DFT results

r²SCAN on r²SCAN+rVV10 geometries predicts that an O atom (in C3H9O4Si; bonded to 2 O) of the adsorbed product of the step O-SiHMe(OEt)* + O3 → O-SiH(OEt)(OOOMe)* (earlier: SiHMe(OEt)2 binds at O-H and loses OEt as EtOH) on α-cristobalite SiO2(101) with 4.9 single silanols per nm² (coverage 0.61 per nm²) (remark: the product may have lower forms; less sure, as electrons probably drifted into a level that the hole pulls down) has a QTAIM charge of O in the presence of the core hole, including the hole's charge of 0.01 e and a Bader electron gain ΔN of the adsorbate in response to core ionization (overestimates the transferred charge) of 0.08. HSE06 on r²SCAN geometries predicts that a Ga atom (bonded to 4 O; 3.88 Å from the defect) at an O vacancy (charge +2; the missing O was bonded to 2 Ga and 1 Zn; nearest metals Zn at 1.7 Å, Ga at 2.2 Å, Ga at 2.6 Å, Ga at 3.1 Å and Zn at 3.1 Å) in amorphous oxide of Ga and Zn in the atomic ratio 2:1 (remark: such values missed their lab check; a learned potential made the glass; includes a lasting rearrangement of the glass) has a ⁷¹Ga NMR quadrupolar coupling parameter C_Q of -5.2 MHz. rev-vdW-DF2 gives the band of the bend of OH bonded to three Al (the lower in wavenumber of 2 such; one mode per cell) at the reacting site after the step O-SiMe3* + Al2Me6 → O-Al2Me5* + SiMe4 (earlier: SiMe3(NMe2) binds at O-H and loses NMe2 as HNMe2) on hydroxylated α-Al₂O₃(0001) (15.3 bridging OH/nm²) (cell covering 1.4 square nanometres) (remark: such values missed their lab check in r2SCAN+rVV10; the product may have lower forms; less sure, as it couples to atoms that were held) a harmonic frequency of 841 cm-1. PBEsol on HSE06 geometries gives Ag_Ge in Ge (at the measured lattice, charge -2, spin 1/2, about Cs symmetry, nucleus: Ge with 4 Ge at 2.44 to 2.46 Å, 2.44 Å from the atom with the most spin, mean of 2 alike) (remark: probably depends on the cell's size; sensitive to the k-mesh; the isotropic part lacks core polarization) a ⁷³Ge isotropic HF parameter a of -6.08 MHz and an anisotropic ⁷³Ge hyperfine coupling constant b (A∥ = a + 2b) of -1.28 MHz. harmonic transition-state theory on r²SCAN+rVV10//rev-vdW-DF2 predicts that the elementary step SiCl₄(ads) → SiCl₃(ads) + Cl(ads) on NiSi(111) terminated by both Ni and Si, at a 1-dimethylamino-2-propoxide precoverage of 1.9 nm⁻² (1.54 nm² cell, dmap: 1-dimethylamino-2-propoxide) (remark: the same calculation in rev-vdW-DF2 missed its lab check on clean surfaces' barriers; the layer has a lower arrangement that the search missed; DFT didn't follow the whole path; may be too fast, as any rise to the separated fragments isn't counted) has a log10 of the rate constant of the forward reaction in s⁻¹ at 200 °C of 9.4, a log10 of the rate constant of the forward reaction in s⁻¹ at 300 °C of 9.9, a log10 of the rate constant of the forward reaction in s⁻¹ at 400 °C of 10.2 and a log10 of the reactive sticking coefficient at 300 °C, neglecting site blocking by the layer of -2.3. PBEsol predicts that defective SrZrO₃ in the perovskite structure with 1 O vacancy and 1 Zr-site Sr per 8 f.u. (stress-free P1 cell, most stable ordering found, pseudocubic frame with a ≤ b ≤ c, single-domain state at 0 K, strain held fixed) (remark: not checked against measurements; the cell is polar, so this may be a frozen ferroelectric's response) has a large-signal permittivity along b over ±1 MV/cm of 36.8, an electric-field-induced polarisation at 1 MV/cm along the stiffer of +b and −b of 3.15 μC cm⁻², an energy-storage density W at E = 1 MV/cm (E ∥ b, stiffer polarity) of 1.56 J/cm³, an induced dipole moment per unit volume at 1 MV/cm along the dielectrically softer sense of b of 3.19 μC cm⁻² and a Wst (1 MV/cm, E ∥ b, softer sense) of 1.60 J/cm³. RPBE//rev-vdW-DF2 gives the reaction CHCHCCHC* → CHCHCCH* + C* on Al-terminated NiAl(100) (remark: not checked against measurements) a reaction energy for separately adsorbed reactants and products of -0.46 eV. r²SCAN+rVV10//rev-vdW-DF2 predicts that the reaction Ni(tmeda)Cl* + AlH3Cl* → NiH(tmeda)Cl* + AlH2Cl* on Al-terminated Ni2Al3(10-11) (tmeda: tetramethylethylenediamine) (remark: this method puts whole depositions too far uphill) has a reaction energy for separately adsorbed reactants and products of 0.07 eV. PBEsol gives Y on Rh's site at the 1/2⟨110⟩ edge dislocation in Rh in Fm3̄m (1/2⟨110⟩(111) slip system, dislocation line along ⟨112⟩, one defect every 9.3 Å along the dislocation) (remark: the same calculation in r2SCAN missed its lab check in other metals) a binding energy to the dislocation (positive = attractive) of 1.26 eV. rev-vdW-DF2 gives the dissociative step O₂* → 2 O* on the Ir(211) slab precovered to 1.6 MeCp nm⁻² (1.82 nm² of surface per periodic cell) (remark: this method missed its lab check on clean surfaces' barriers; no saddle was found on the path) an energy at the proposed path's maximum minus that of the non-interacting adsorbed products of 2.63 eV. r²SCAN molecular dynamics predicts that the recoil ejection of HfF from the surface of non-crystalline HfO₂ with F, in reconstructed form (centre-of-mass kick of 17.19 eV on HfF along the outward normal, anchored by 2 Hf-O and 3 Hf-F bonds, Hf 1.90 Å under the highest atom, 1.19 nm² cell, 0 K, one trajectory, fragment defined as the kicked atoms plus attached ligands, excluding any that came off) (remark: a learned potential made the glass) has a rise of the departing fragment at 14.19 fs of 0.57 angstrom, a rise of the departing fragment at 26.34 fs of 1.01 angstrom, a rise of the departing fragment at 42.59 fs of 1.51 angstrom, a rise of the departing fragment at 65.9 fs of 2.05 angstrom, a rise of the departing fragment at 94.03 fs of 2.51 angstrom and a rise of the departing fragment at 129.9 fs of 3.01 angstrom. r²SCAN+rVV10 on rev-vdW-DF2 geometries predicts that an ordered monolayer of the thiol C7H8S (R-SH → RS* + ½ H2, R = benzyl) on bare Ag(111) surface (packing density 3.97 molecules/nm², 2 per supercell) (remark: not checked against measurements; without the metal adatoms that real thiolates bind) has an energy change per molecule on reaction of the gas with the uncoated surface (negative if energy is released) of -1.24 eV. HSE06 predicts that the Sc_Ga–V_Ga center in Ga1 N1 (charge -1, spin 1, about Cs symmetry, nucleus: Ga with 4 N at 1.85 to 1.98 Å, 3.31 Å from the atom with the most spin, mean of 2 alike) has a CQ(⁶⁹Ga) of -25.3 MHz, an asymmetry parameter of the electric-field-gradient (EFG) tensor of 0.32, a local spin population from Voronoi analysis of -0.001 electrons, a s-projected spin magnetization within the atom's PAW sphere of -0.001 electrons, a p-orbital spin population in the atom's PAW sphere of -0.001 electrons and a d-orbital spin population in the atom's PAW sphere of 0.001 electrons. PBEsol ΔSCF on r²SCAN geometries gives the Cl_O–V_O center in m-ZrO₂ (charge -1, on the O site with 3 Zr at 2.05 to 2.16 Å, atom: Zr with 5 O at 2.13 to 2.34 Å and 1 Cl at 2.43 Å, 2.1 Å from the defect) (remark: such values missed their lab check, which had only other elements; less sure, as charge may have moved towards the hole) a Zr 3d core-level shift (CLS) referenced to the ideal bulk crystal of -2.43 eV. PBEsol predicts that antipolar orthorhombic (Pbca) ZrO2 with V on 6.25% of the cation sites and N on 3.12% of the anion sites (stress-free, one quasi-random Zr30V2O62N2 cell) (remark: not checked against measurements) has an E − E_Pca2_1 of -0.8 meV per formula unit. PBEsol ΔSCF on HSE06 geometries gives an O atom (bonded to 2 Si at 1.64 to 1.65 Å with an angle of 144°; 2.0 Å from the defect's centre; 0.1 Å into the Si from the Si/SiO2 interface at the channel's upper face) at a Si dangling bond (backed by two Si and one O) with added F (charge 0; 0.1 Å into the amorphous SiO2 from the Si/SiO2 interface at the channel's upper face) in a stack of La-doped HfO₂/SiO₂ bilayer on the Si(001) substrate (remark: atoms' shifts narrowly missed their lab check; one small model of the interface) an O 1s core-level shift (CLS) referenced to the same atom in the defect-free cell of 0.15 eV, an O 1s ΔBE, initial-state part (with defect minus without, same atom) of 0.14 eV and a final-state component of the O 1s CLS vs. the same atom in the defect-free cell of 0.01 eV. r²SCAN ΔSCF gives an In atom (with a share of the trapped electrons; neighbours O at 2.08, 2.10, 2.12 and 2.19 Å; nearest metal In at 3.00 Å; 1.97 Å from the defect) at an O vacancy (charge 0; the missing O was bonded to 3 In and 1 Ga; nearest metals In at 1.6 Å, In at 2.0 Å, Ga at 2.4 Å, In at 2.4 Å and In at 3.7 Å) in amorphous oxide of In and Ga in the atomic ratio 1:1 (remark: not checked against measurements; a learned potential made the glass) an In 3d core-level shift (CLS) from the mean In binding energy in the pristine film of -0.09 eV. PBEsol on r²SCAN+rVV10 geometries predicts that a free-standing (0001) film of 6 cation layers cut from wurtzite (P63mc) AlN (2×2 cell, with 4 × (NH2⁻ added on the positive face and H⁺ added on the negative face) per 33 Å² cell) (remark: not checked against measurements; unsure, as the film's gap is nearly or fully closed in r2SCAN+rVV10; includes the effect of the field from its faces' net charge; the bare film is only metastable) has a ΔE per surface charge pair added by NH₃ uptake, vs. the bare slab (negative if favorable) of -2.872 eV. HSE06 on r²SCAN+rVV10 geometries gives layered hexagonal (held flat) Al0.67Sc0.33N with Mg on 8.33% of the cation sites and Si on 8.33% of the cation sites (stress-free, one quasi-random Al24Sc16Si4Mg4N48 cell) (remark: not checked against measurements) a ΔE relative to wurtzite of 85.8 meV per formula unit. r²SCAN gives oxygen interstitial (O_i) in amorphous In-Zn oxide with In:Zn = 1:3 (at a site where it rests at charge 0 as a peroxide ion, with O bonded to Zn at 1.94 Å, Zn at 2.09 Å, In at 2.42 Å, and O bonded to Zn at 2.01 Å, In at 2.16 Å, Zn at 2.50 Å) (remark: a learned potential made the glass; not checked against measurements, and a related check on crystals missed; the RPA puts such levels lower in energy; one site in one model) a (−2/0) level's depth below the conduction band minimum of 0.29 eV. optB88-vdW//rev-vdW-DF2 gives the reaction Ti(N(CH3)2)4(g) + 2 SiH4(g) → TiSi2(s) + 2 HN(CH3)2(g) + 2 CH3NCH2(g) + 4 H2(g) (remark: this method missed its lab check, putting depositions too far uphill) a reaction energy without zero-point or thermal corrections of 2.71 eV, a reaction free energy ΔG(T = 200 °C, pi = 1 bar for each gas) of -0.60 eV, a reaction free energy ΔG(T = 300 °C, pi = 1 bar for each gas) of -1.23 eV and a reaction free energy ΔG(T = 400 °C, pi = 1 bar for each gas) of -1.87 eV. r²SCAN predicts that Cd_Ti in N1 Ti1 in Fm3̄m (remark: not checked against measurements) has a defect formation energy of dissolved Cd, chemical potentials fixed by bulk Cd and bulk Ti of 6.07 eV. LAK on r²SCAN geometries predicts that an O atom (bonded to 2 In and 1 Ga; 3.89 Å from the defect) at interstitial H (charge -1; as a hydroxyl; nearest metals In at 2.4 Å, Ga at 2.6 Å, In at 2.6 Å, In at 2.7 Å and In at 2.8 Å) in amorphous oxide of In and Ga in the atomic ratio 3:1 (remark: such values missed their lab check; a learned potential made the glass; it may ionize in a larger cell; metals trap two of the electrons, and in HSE06 such forms are almost never as stable as charge +1) has a nuclear quadrupole coupling constant C_Q of ¹⁷O of 3.51 MHz. HSE06 on r²SCAN geometries gives F-43m 3C-SiC with Se impurities filling 6.25% of the C sites (N_Se = 3.0×10²¹ cm⁻³) (without spin-orbit coupling, periodic arrangement of neutral dopant atoms, undoped bulk r2SCAN cell dimensions) (remark: not checked against measurements) an electron Fermi energy (EF − Ec) with the donors replaced by host atoms and their electrons compensated by jellium of 1.521 eV. LAK on r²SCAN geometries predicts that an O atom (bonded to 3 In and 1 Zn; 2.70 Å from the defect) at an O vacancy holding one H (charge -1; as H on metal; the missing O was bonded to 4 In; nearest metals In at 2.1 Å, In at 2.1 Å, In at 2.5 Å, In at 2.6 Å and In at 2.8 Å) in a-InGaZnO (In:Ga:Zn = 3:1:1) (remark: such values missed their lab check; a learned potential made the glass; it may ionize in a larger cell; metals trap two of the electrons, and in HSE06 such forms are almost never as stable as charge +1) has a nuclear quadrupole coupling constant C_Q of ¹⁷O of 2.20 MHz. HSE06 gives an interstitial N₂ molecule in a-InGaZnO of composition In:Ga:Zn = 1:4:1 (mean across sites adjacent to voids) (remark: a learned potential made the glass; not checked against measurements; a lower hop is often missed; one hop doesn't show how mobile it is; the sites that gave a value needn't be typical) a barrier height of the easiest single hop of N₂ to a new site, charge state 0 of 1.92 eV. PBE0-D3(BJ)/SMD//B3LYP-D4 predicts that the aqueous cleavage of the Si-C bond of Si(OH)2F-CH2SiH3 (a cluster model of SiC or SiCO) by HF with H3O⁺ (associative mechanism, not the lowest pathway located, 3 additional explicit waters, preformed etchant complex at 1 mol/L) (remark: this method missed its lab check) has a Gibbs free energy barrier at 25 °C (largest rise from the reactants or any preceding minimum) of 153.4 kJ/mol. r²SCAN gives N-on-O substitution close to the Al₂O₃/GaN(0001) heterointerface (0.8 Å inside the amorphous Al₂O₃ from interface 1, where it meets the Ga face (0001) of GaN, site with bonds to 2 Al and 1 Ga) (remark: one site in one model; the same calculation in HSE06 missed its lab check) a +1/0 CTL relative to the GaN VBM of 0.23 eV and a 0/-1 CTL relative to the GaN VBM of 0.78 eV. PBEsol ΔSCF on r²SCAN+rVV10 geometries predicts that an O atom (bonded to C and Si, and to Mo of the surface; one of 2 alike) of intact adsorbed SiPh(OMe)3 on bare Mo(110) (coverage 0.65 per nm²) (remark: not checked against measurements) has a core-level O 1s binding-energy shift (relative to O bonded to C and Si in gaseous SiPh(OMe)3, after adding the adsorbate-free surface's work function) of 0.19 eV. HSE06 predicts that a near-interface P vacancy, Al₂O₃ on In-terminated (001) InP (7.9 Å into the InP from interface 2, the lower cation-terminated (001) face of InP against Al2O3, at a site bonded to 4 In) (remark: one site in one model) has a total spin magnetization in charge state +3 of 0.00 Bohr magnetons and a smallest In-In interatomic distance across the vacant site (charge state +3) of 5.12 angstrom. r²SCAN+rVV10 gives polar orthorhombic (Pca21) ZrO2 with Mg on 3.12% of the cation sites and Ta on 6.25% of the cation sites (stress-free, one quasi-random Zr29Ta2MgO64 cell, uniform polarization reversal with the polar and spacer layers swapping roles) a mean anion displacement relative to the cations of 0.565 angstrom and a path-averaged dynamical charge of the anion of -1.98 e. HSE06 on r²SCAN geometries gives an O atom (bonded to 2 Ga and 1 Zn; 3.04 Å from the defect) at interstitial H (charge -1; as H on metal; nearest metals Ga at 1.6 Å, In at 2.1 Å, Zn at 2.9 Å, Zn at 3.4 Å and Zn at 3.4 Å) in a-InGaZnO (In:Ga:Zn = 1:2:1) (remark: such values missed their lab check; a learned potential made the glass; usually not the lowest form at this charge; includes a lasting rearrangement of the glass) a nuclear quadrupole coupling constant C_Q of ¹⁷O of 5.96 MHz.